{"compound": "Ta2W3MoN6", "space_group": "P3m1", "system": "neutral N vacancy (next to 4 W), 48-atom cell", "method": "PBEsol", "density of electronic states g(E) within roughly 0.4 eV on either side of the Fermi level [states/eV per atom]": 0.582}
{"compound": "GaPd9Zr2", "space_group": "P4/mmm", "system": "Zr-site Hf, 1 out of 4", "method": "r2SCAN", "density of electronic states g(E) within roughly 0.4 eV on either side of the Fermi level [states/eV per atom]": 0.305}
{"compound": "Mo3TiSTe7", "space_group": "Pm", "system": "Te-site Br (site 1 of 7), 1 out of 14", "method": "TASK", "density of electronic states g(E) within roughly 0.4 eV on either side of the Fermi level [states/eV per atom]": 0.514}
{"compound": "AuRhHf4", "space_group": "P4/mmm", "method": "HISS", "density of electronic states g(E) within roughly 0.4 eV on either side of the Fermi level [states/eV per atom]": 0.394}
{"compound": "TaTi2Ge2", "space_group": "P4/mbm", "system": "neutral vacant Ta site, cell size N_atoms = 30", "method": "HSE06", "density of electronic states g(E) within roughly 0.4 eV on either side of the Fermi level [states/eV per atom]": 0.426}
{"compound": "NiMg11Sr", "space_group": "C2/m", "system": "neutral vacant Ni site, cell size N_atoms = 52", "method": "HSE12", "density of electronic states g(E) within roughly 0.4 eV on either side of the Fermi level [states/eV per atom]": 0.425}
{"compound": "AlAuTi", "space_group": "Cmcm", "method": "r2SCAN", "remark": "doubtful: the average over energy may be far from the value at the Fermi level itself, and can even change the other way", "density of electronic states g(E) within roughly 0.4 eV on either side of the Fermi level [states/eV per atom]": 0.768}
{"compound": "In3Ti9O2", "space_group": "P-3m1", "system": "Ti-site Zr (13-fold site), 1 out of 18", "method": "r2SCAN", "density of electronic states g(E) within roughly 0.4 eV on either side of the Fermi level [states/eV per atom]": 0.933}